Calculated properties

La2Ni4GeSi3 in P-4m2, neutral vacancy on the Ni sublattice (VNi) (site 1 of 3), 30-atom supercell, elemental reference states / PBEsol / formation energy: 1.7 eV